{"formula": "In2Al5P6As", "sg": "R3m", "case": "biaxially strained by +1.5% in the (11-20) plane", "xc": "rMS-RPBEl", "calculated minimum direct band gap [eV]": 2.066}
{"formula": "WGe2 (tungsten digermanide)", "sg": "I4/mmm", "case": "biaxially strained by +1.2% in the (110) plane", "xc": "r2SCAN meta-GGA", "out-of-plane strain ε⊥ for the (110) orientation [%]": -0.406}
{"formula": "vacancy-ordered double perovskite potassium hexabromostannate", "sg": "Fm-3m", "xc": "GGA-PBEsol", "electron band mass [m0]": 0.28}
{"formula": "tetragonal calcium titanate perovskite", "case": "ε = -2.25% along [001], all other strain components zero", "xc": "GGA-PBEsol", "remark": "doubtful", "electron band mass [m0]": 0.71}